{"compound": "clean Cu(111)", "system": "reaction HfCp2Me2 → Hf(C5H5)2Me* + Me* (HfCp2Me2 = bis(cyclopentadienyl)dimethylhafnium) at a full inhibitor layer of pyridine (bound by pyridine → C5H4N* + ½ H2; 4.7 per nm²), less one molecule per cell,, 1.48 nm² cell, gas at 10 Pa", "method": "transition-state theory on r2SCAN+rVV10", "remark": "not checked against measurements; from a constrained structure, not a true saddle; its electronic state is in doubt; the product can fall back, so it assumes a further step that takes 1 s; with estimated vibrations", "log10 of the net rate per site in s⁻¹ at 150 °C, ignoring competing reactions": -16.7, "log10 of the net rate per site in s⁻¹ at 250 °C, ignoring competing reactions": -16.2, "log10 of the net rate per site in s⁻¹ at 350 °C, ignoring competing reactions": -15.9}
{"compound": "clean (100)-oriented TiN surface", "system": "bis(ethylcyclopentadienyl)ruthenium adsorbed on a full inhibitor layer of methanesulfonic acid (bound by MeSO3H → CH3SO3* + ½ H2; 5.6 per nm²), less one molecule per cell,, 1.78 nm² cell, gas at 10 Pa", "method": "transition-state theory on rev-vdW-DF2//r2SCAN+rVV10", "remark": "not checked against measurements; with estimated vibrations", "log10(equilibrium coverage) of the molecularly adsorbed species at 250 °C, as a fraction of sites and with reactions neglected": -8.2}
{"compound": "β-Si3N4(0001) functionalized with Si-H (6.0 nm⁻²) and NH (6.0 nm⁻²)", "system": "(cyclopentadienyl)tris(dimethylamido)hafnium adsorbed, 1.50 nm² cell", "method": "r2SCAN+rVV10", "change in the surface-normal dipole moment per cell on adsorption, positive if its positive end is on the vacuum side [e Å]": 0.07, "zero-point correction to the adsorption energy, ΔE_ZPE [eV]": 0.02, "harmonic-limit adsorption entropy at 250 °C, 1 bar [J/(mol K)]": -207}
{"compound": "a-HfO2 with 6.7 F/nm²", "system": "reaction [C4H9S]* + MoCl5 → Cl* + [C4H9S]MoCl4 at a full inhibitor layer of butanethiol (bound by BuSH + F* → C4H9S* + HF; 4.2 per nm²), less one molecule per cell,, 1.19 nm² cell, gas at 10 Pa", "method": "transition-state theory on rev-vdW-DF2//r2SCAN+rVV10", "remark": "not checked against measurements; from a constrained structure, not a true saddle; one patch of a glass that a learned potential made; the slab has a lower form; the top may be a constrained point on the way into the layer; with estimated vibrations", "Arrhenius activation energy for reaction from the adsorbed state (400 °C) [eV]": 0.54, "log10 of the first-order rate constant for reaction of the adsorbed species, in s⁻¹, at 400 °C": 9.2, "log10 kr (reverse reaction, kr in s⁻¹) at 400 °C": 7.9, "log10 γ (γ = reaction probability per collision) at 400 °C": -3.3}